## Re_Ti in a-Ti47N33O20, sample mean, one value per site
r²SCAN results
remark: not checked against measurements; a learned potential made the glass; the electronic state varies in some hops; sites were chosen for an easy hop of the host's atom
barrier to hop into a neighbouring Ti vacancy: 1.81 eV
activation energy of the vacancy hop relative to Ti's own (barrier difference less binding): 0.86 eV